First-principles data

Within RPA@PBEsol//r²SCAN+rVV10, the CH4 adsorption complex on OH-covered amorphous Al2O3, with 7.2 OH groups/nm² (coverage 0.90 per nm², intact) (remark: not checked against measurements; one small patch, and a learned potential made the glass; the surface is metastable, as it has a lower form) is found to have a binding energy to the surface (negative if bound) of -0.12 eV.
Within HSE06-D3//r²SCAN+rVV10, HfCl4 adsorbed on bare wurtzite ZnO(10-10) (coverage 0.75 per nm², intact) (remark: not checked against measurements) is found to have a binding energy to the surface (negative if bound) of -4.24 eV.
Within r²SCAN+rVV10, adsorbed Si2Cl6 on β-Si3N4(0001) with surface densities of 6.0 nm⁻² OH and 6.0 nm⁻² NH (coverage 0.67 per nm², intact) (remark: not checked against measurements; partly dissociated, with a bond stretched by over 18%; the surface is metastable, as it has a lower form; a bond of the surface opens) is found to have a binding energy to the surface (negative if bound) of -0.92 eV.
Within rev-vdW-DF2//r²SCAN+rVV10, SiMe3(NMe2) adsorbed on bare bixbyite Y2O3(111) (coverage 0.52 per nm², intact) (remark: not checked against measurements) is found to have a binding energy to the surface (negative if bound) of -1.15 eV.
AsH3 on unpassivated, bare Ir(111) (coverage 0.98 per nm², intact) was studied in RPBE (remark: the same calculation in r2SCAN+rVV10 missed its lab check; at best metastable, as a reacted form is lower in r2SCAN+rVV10), where its binding energy to the surface (negative if bound) equals -0.79 eV.
Within RPBE-D3//r²SCAN+rVV10, BuNH2 adsorbed on Si(100)-(2×1), with one Cl on each dimer atom (coverage 0.85 per nm², intact) (remark: not checked against measurements) is found to have a binding energy to the surface (negative if bound) of -0.30 eV.
atomic F adsorbed on Si-terminated hexagonal MoSi2(10-11) was studied in RPBE//rev-vdW-DF2 (remark: the same calculation in rev-vdW-DF2 missed its lab check), where its ΔE_ads (negative for stable adsorption) equals -4.66 eV and its formation energy relative to HF(g) and H2(g) equals -0.98 eV.
Within RPBE-D3//r²SCAN+rVV10, adsorption system of RuO4 on hydroxylated HfO2(-111) (monoclinic phase), 2.3 terminal and 2.3 bridging OH nm^-2 (coverage 0.76 per nm², intact) (remark: not checked against measurements) is found to have a binding energy to the surface (negative if bound) of -0.57 eV.
Within r²SCAN+rVV10, SiMe4 adsorbed on bare AlN(10-10) (coverage 1.08 per nm², intact) (remark: not checked against measurements; at best metastable, as a reacted form is lower in r2SCAN+rVV10) is found to have a binding energy to the surface (negative if bound) of -0.98 eV.
Rh(EtCp)(chd) adsorbed on Rh(111) (chd: 1,3-cyclohexadiene) was studied in RPBE//rev-vdW-DF2 (remark: the same calculation in rev-vdW-DF2 missed its lab check), where its ΔE_ads (negative for stable adsorption) equals 0.54 eV and its ΔEf (vs. Rh(s), CH4(g), H2(g)) equals 16.00 eV.
HF adsorbed on the Si-terminated NbSi2(10-12) surface was studied in r²SCAN+rVV10//rev-vdW-DF2 (remark: the same calculation in rev-vdW-DF2 missed its lab check), where its ΔE_ads (negative for stable adsorption) equals -0.24 eV.
Within RPBE-D3//r²SCAN+rVV10, atomic O adsorbed on dried amorphous SiO2, with strained, exposed Si and 1.4 free OH per nm² (coverage 0.69 per nm²) (remark: the same calculation in r2SCAN+rVV10 missed its lab check; one small patch, and a learned potential made the glass; the surface is metastable, as it has a lower form; a bond of the surface opens) is found to have a binding energy to the surface (negative if bound) of -2.43 eV and an adsorption energy using one-half the total energy of free O2 as the zero of 0.47 eV.
SiHMe3 adsorbed on a free monolayer of MoS2, with one top S in 16 missing (coverage 0.72 per nm², intact) was studied in RPBE-D3//r²SCAN+rVV10 (remark: not checked against measurements), where its binding energy to the surface (negative if bound) equals -0.48 eV.
SF6 on the bare (111) surface of bixbyite In2O3 (coverage 0.56 per nm², intact) was studied in HSE06-D3//r²SCAN+rVV10 (remark: not checked against measurements), where its binding energy to the surface (negative if bound) equals -0.36 eV.
Within RPBE-D3//r²SCAN+rVV10, AlCl3 adsorbed on fluorinated β-Ga2O3(010), with 2.9 terminal F and 8.7 bridging F per nm² (coverage 0.73 per nm², intact) (remark: not checked against measurements; counts from the monomer, though the vapour can be largely dimers; the surface is metastable, as it has a lower form) is found to have a binding energy to the surface (negative if bound) of -1.82 eV.
Within HSE06-D3//r²SCAN+rVV10, HCl on Cl-terminated Si0.5Ge0.5(100)-(2×1), with one Cl per dimer atom (coverage 0.82 per nm², intact) (remark: not checked against measurements; one random arrangement of the alloy) is found to have a binding energy to the surface (negative if bound) of -0.17 eV.
WO2I2/W(110) was studied in rev-vdW-DF2 (remark: this method missed its lab check; some starts fell apart, so it may be short-lived), where its ΔE_ads (negative for stable adsorption) equals -5.42 eV and its formation energy taking W(s), HI(g), H2O(g) and H2(g) as the reference states equals -6.17 eV.
SiMe3(NMe2) adsorbed on Ru(0001), with a full layer of H in fcc hollows (coverage 0.99 per nm², intact) was studied in vdW-DF2 (remark: not checked against measurements), where its binding energy to the surface (negative if bound) equals -0.58 eV.
the H2O–NiSi(010) adsorption system (nickel/silicon surface termination, Miller indices in the b < a < c setting) was studied in RPBE//rev-vdW-DF2 (remark: the same calculation in rev-vdW-DF2 missed its lab check), where its ΔE_ads (negative for stable adsorption) equals -0.15 eV.
Within rev-vdW-DF2, atomic Br adsorbed on Mo(110) precovered with 5.3 I per nm² (1.12 nm² cell) (remark: this method missed its lab check on clean surfaces; the layer rearranges into a higher form than its reference, and a lower one may exist) is found to have a ΔE_ads (negative for stable adsorption) of -3.34 eV and a ΔΔE_ads vs. clean surface (positive = weaker binding) of 0.71 eV.
benzotriazole adsorbed on TiN(111), with a full layer of NH in the places of the next N (coverage 1.08 per nm², intact) was studied in vdW-DF2 (remark: not checked against measurements; an idealized termination), where its binding energy to the surface (negative if bound) equals -0.60 eV.
HfCp(NMe2)3 adsorbed on fluorinated monoclinic ZrO2(-111), with 18.0 F per nm² (coverage 0.75 per nm², intact) was studied in ωB97M-V//r²SCAN+rVV10 (remark: not checked against measurements; the surface is metastable, as it has a lower form; a bond of the surface opens), where its binding energy to the surface (negative if bound) equals -1.86 eV.
SiO adsorbed on the Si-terminated CoSi2(111) surface was studied in rev-vdW-DF2 (remark: this method missed its lab check), where its ΔE_ads (negative for stable adsorption) equals -2.43 eV and its formation energy taking H2O(g), SiH4(g) and H2(g) as reference states equals -1.12 eV.
RuCp2 adsorbed on bare Cu(100) (coverage 0.99 per nm², intact) was studied in rev-vdW-DF2 (remark: the same calculation in r2SCAN+rVV10 missed its lab check), where its binding energy to the surface (negative if bound) equals -0.64 eV.
MeOH adsorbed on bare C54-TiSi2(001) (coverage 0.64 per nm², intact) was studied in RPBE (remark: not checked against measurements; the thin slab distorts; the surface is metastable, as it has a lower form), where its binding energy to the surface (negative if bound) equals -0.57 eV.
Al(CH3)2Cl adsorbed on Al-terminated θ-CuAl2(001) precovered with 15.7 Al per nm² (1.46 nm² cell) was studied in RPBE//rev-vdW-DF2 (remark: the same calculation in rev-vdW-DF2 missed its lab check on clean surfaces), where its ΔE_ads (negative for stable adsorption) equals -0.31 eV and its ΔΔE_ads vs. clean surface (positive = weaker binding) equals 0.25 eV.
Within RPA+rSE@PBEsol//r²SCAN+rVV10, TiCl4 adsorbed on Ge(100)-(2×1), with one H on each dimer atom (coverage 0.78 per nm², intact) (remark: not checked against measurements) is found to have a binding energy to the surface (negative if bound) of -0.59 eV.
H2S adsorption on the pristine 2×1 diamond(100) surface with symmetric dimers (coverage 0.99 per nm², intact) was studied in ωB97M-V//r²SCAN+rVV10 (remark: the same calculation in r2SCAN+rVV10 missed its lab check; at best metastable, as a reacted form is lower in r2SCAN+rVV10), where its binding energy to the surface (negative if bound) equals -0.31 eV.
Within rev-vdW-DF2//r²SCAN+rVV10, atomic O adsorbed on 4H-SiC(0001), with one OH on each top Si atom (coverage 1.02 per nm²) (remark: not checked against measurements; an idealized termination; at best metastable, as a reacted form is lower in r2SCAN+rVV10) is found to have a binding energy to the surface (negative if bound) of -0.91 eV and an adsorption energy using one-half the total energy of free O2 as the zero of 2.17 eV.